Formula; Symmetry; System; Functional; Remark; Result
cubic Au₆InO₈; Fm3̄m, no. 225; -; DFT (LDA); -; near-Fermi-level density of states (DOS, window half-width ≈ 0.4 eV) 0.437 states/eV per atom
cubic W₄Ta₃Mo₉; Pm3̄m, no. 221; (110) biaxial strain, ε = +1.6%; DFT (PBEsol); -; "near-Fermi-level density of states (DOS, window half-width ≈ 0.4 eV) 0.465 states/eV per atom; strain energy 10.12 meV atom⁻¹; mean biaxial stress (tension positive) 6.726 GPa"
tetragonal HfTiIr₄Zn₂; I4̄m2, no. 119; -; rev-vdW-DF2; -; near-Fermi-level density of states (DOS, window half-width ≈ 0.4 eV) 0.428 states/eV per atom
tetragonal CoIr₄Fe₃; I4/mmm, no. 139; -; DFT (PBEsol); doubtful; "near-Fermi-level density of states (DOS, window half-width ≈ 0.4 eV) 1.289 states/eV per atom; spin polarisation near the Fermi level 1.38 %"